Simulation summary

## C (space group Fd-3m), Ir substitutional (Ir_C), charge 0, spin 1/2, about C3v symmetry, nucleus: C with 3 C at 1.50 Å and 1 Ir at 1.84 Å, 1.84 Å from the atom with the most spin
r²SCAN on HSE06 geometries results
net spin on the atom (in its Voronoi cell): 0.274 electrons

## zircon-type HfSiO4, Co-on-Hf substitution (Co_Hf), charge +1, spin 3, about C1 symmetry, nucleus: Si with 4 O at 1.59 to 1.67 Å, 3.34 Å from the atom with the most spin
DD-PBE0 on HSE06 geometries results
remark: a lower, rearranged state exists; the ground state is unsure
net spin on the atom (in its Voronoi cell): -0.011 electrons